compound  space group  case  method  remark  result
(110)-twinned MnP-type NiSi with Si replaced by P at the twin boundary  -  GB solute coverage = 1.47 atoms nm⁻²  r2SCAN  -  shortest P-Ni distance 2.23 Å; shortest P-Si distance 2.58 Å; Bader charge of the P solute -0.42 e; expansion normal to the boundary, relative to the clean one 0.00 Å
surface step CH2CO* + O* → CHCO* + OH* on the (10-15) face of ruthenium  -  -  harmonic transition-state theory on rev-vdW-DF2  this method missed its lab check on barriers; a lower path, on which other bonds change too, may exist  log10 of the forward rate constant in s⁻¹ (200 °C, per site at unit coverages) -3.6; log10 of the forward rate constant in s⁻¹ (300 °C, per site at unit coverages) -0.7; log10 of the forward rate constant in s⁻¹ (400 °C, per site at unit coverages) 1.4; log10 of the backward rate constant in s⁻¹ (300 °C, per site at unit coverages) -1.4
an O vacancy near the interface of amorphous Al2O3 on ZnO(11-20)  -  2.3 Å into the ZnO from interface 1, total charge +1, reaction: H in the O vacancy → the vacancy + H on a nearby anion  HSE06 + transition-state theory with a kT/h prefactor  one path at one site in one model; not checked against measurements  log10 of the zero-point-corrected forward rate per second (at 125 °C) -6.9; log10 of the zero-point-corrected forward rate per second (at 400 °C) 1.4
oxygen vacancy near the GeO2/Ge(001) interface  -  at a depth of 4.9 Å in amorphous GeO2 from interface 2, 2-fold coordinated by Ge  TASK  one site in one model; not converged with the cell's size; the same calculation in HSE06 missed its lab check  effective correlation energy U (charge +1) -0.01 eV; effective correlation energy U (charge 0) 1.05 eV
Sn5Rh3Y2  Cmc21, No. 36  geometry optimized at the r²SCAN level, axis convention a < c < b  PBEsol + Boltzmann transport with a constant mean free path  the same calculation in r2SCAN missed its lab check; so anisotropic that a polycrystal's value can lie far from the mean  ordinary weak-field Hall coefficient at 295 K (negative if electron-like) (field along a) 9.15 ×10⁻¹⁰ m³/C; ordinary weak-field Hall coefficient at 295 K (negative if electron-like) (field along b) 4.02 ×10⁻¹⁰ m³/C; ordinary weak-field Hall coefficient at 295 K (negative if electron-like) (field along c) 3.08 ×10⁻¹⁰ m³/C; ordinary weak-field Hall coefficient at 295 K (negative if electron-like) (averaged over directions) 5.42 ×10⁻¹⁰ m³/C
an isolated pair of neutral I and Pt atoms  -  lowest electronic state found, the interaction energy over the bare nuclei's repulsion  scalar-relativistic r²SCAN  not checked against measurements  screening function (0.9 Å apart) 0.00800; screening function (1 Å apart) 0.00563; screening function (1.1 Å apart) 0.00394
a-Al2O3 with a surface OH coverage of 7.2 per nm²  -  MoO2Cl2 adsorbed on a full inhibitor layer of 1-octanethiol (bound by OctSH + OH* → C8H17S* + H2O; 4.5 per nm²), less one molecule per cell,, surface cell area 1.11 nm², p = 10 Pa  transition-state theory on r²SCAN+rVV10  not checked against measurements; one patch of a glass that a learned potential made; the slab has a lower form; with estimated vibrations  log10 of the equilibrium fractional coverage by the intact molecule, ignoring reactions (400 °C) -6.9
amorphous HfO2 with 6.7 OH per nm²  -  F atom (bonded to Hf of the surface; accepting an H bond from O) of reacted F2 (split into 2 × F (on Hf)), coverage 0.84 per nm²  r²SCAN+rVV10  one small patch, and a learned potential made the glass; other products may be lower  bond length F-Hf (to the surface) 2.01 Å; hydrogen-bond length from H to its acceptor (accepted from O) 1.52 Å; height above the adsorbate-free surface's top heavy atom -0.1 Å
aqueous Ge-Si oxidation by CH3CO3H (SiGe cluster model: GeH(SiH3)2-SiH3)  -  microsolvated by 3 additional waters, 1 mol/L etchant, concerted oxidation  LC-ωPBE-D3(BJ)/SMD//B3LYP-D4  this method missed its lab check; the change with temperature is unreliable; ωB97M-V's barriers for Ge and SiGe are far above those from measured etch rates  log10 of the Eyring rate per bond in s⁻¹ (80 °C, 1 mol/L of etchant) -7.9
O-adsorbed Ge(100) (θ = 9.4 O/nm², clean starting surface: p(2×2), buckled dimers)  -  removal of one surface atom as GeO(g), cell area 1.28 nm²  rev-vdW-DF2//r²SCAN+rVV10  not checked against measurements; a rebuilt layer, which a real surface needn't reach; an upper bound  removal energy (at the easiest site found, with any ligands taken from the surface) 2.94 eV
amorphous In-Ga oxide (In:Ga = 1:2)  -  O atom (neighbours Ga at 1.96 Å (which has 4 O), Ga at 2.01 Å (5 O), In at 2.14 Å (6 O), In at 2.48 Å (6 O); 2.43 Å from the defect) at an O vacancy (charge +1; the missing O was bonded to 3 Ga; nearest metals Ga at 1.6 Å, Ga at 1.9 Å, Ga at 2.2 Å, In at 3.2 Å and Ga at 3.7 Å)  r2SCAN  a learned potential made the glass; this form is never the stable one in HSE06  net s spin on the atom (in its PAW sphere) 0.006 electrons; net p spin on the atom (in its PAW sphere) 0.038 electrons
amorphous InGaZnO4 with a low mass density of 4.75 g cm⁻³  -  Ga atom (bonded to 4 O at 1.85 to 1.88 Å) (the higher in coupling of 2 such), quenched structure 6, no defects  LAK on r²SCAN geometries  such values missed their lab check; a learned potential made the glass  quadrupole coupling C_Q of ⁷¹Ga 19.5 MHz